r2SCAN run on RbLuBeS3 in Cmcm finished: distance to the next valence band = 0.00 eV
r2SCAN+rVV10 run on ordered CsBa0.5Ca0.5Br3 in Pmmn finished: mean Bader charge (Cs) = 0.88 e, mean Bader charge (Ba) = 1.54 e, mean Bader charge (Ca) = 1.55 e, mean Bader charge (Br) = -0.81 e
r2SCAN+rVV10 run on U3Tl2Te6 in C2/m finished: field gradient Vzz (Tl) = -2.53 ×10²¹ V/m², field gradient's asymmetry (Tl) = 0.13
r2SCAN+rVV10 run on PbC10N2H8Br2 in C2/m finished: nearest neighbours (H–C) = 1.08 Å, nearest neighbours (N–C) = 1.34 Å, nearest neighbours (C–C) = 1.38 Å, nearest neighbours (N–Pb) = 2.66 Å, nearest neighbours (H–Br) = 2.81 Å